Ta3Co2Cu in P-3m1 by DFT (LDA) -> electronic DOS in a window of about ±0.2 eV centered on the Fermi energy 0.810 states/eV per atom
OsPdP in F4̄3m, #216, on the lattice of OsPdAs by DFT-PBEsol -> electronic DOS in a window of about ±0.2 eV centered on the Fermi energy 0.446 states/eV per atom, average Fermi velocity 7.059 10⁵ m/s
AlB2-type magnesium diboride, +1.5% shear strain between [1-100] and [11-20] by WC -> electronic DOS in a window of about ±0.2 eV centered on the Fermi energy 0.236 states/eV per atom, average Fermi velocity 8.333 10⁵ m/s, elastic strain energy 1.245 meV/atom, σ_shear 2.727 GPa
TiTeH₂ in R3̄m, #166 by rSCAN -> electronic DOS in a window of about ±0.2 eV centered on the Fermi energy 0.180 states/eV per atom
NbWTe4 in Cm by DFT-HSE06 -> electronic DOS in a window of about ±0.2 eV centered on the Fermi energy 0.323 states/eV per atom
TiAl3-type VPd₃, +1.5% shear strain between [100] and [001] by r2SCAN+rVV10 -> electronic DOS in a window of about ±0.2 eV centered on the Fermi energy 0.809 states/eV per atom, average Fermi velocity 3.340 10⁵ m/s, DOS spin polarization near E_F 43.26 %, largest local spin magnetic moment μ_spin 1.445 μB
Sn2InN in R3m by DFT-PBEsol -> electronic DOS in a window of about ±0.2 eV centered on the Fermi energy 0.381 states/eV per atom, average Fermi velocity 8.325 10⁵ m/s
RbAgAlF₆ in C2, #5 by r2SCAN+SOC -> electronic DOS in a window of about ±0.2 eV centered on the Fermi energy 0.616 states/eV per atom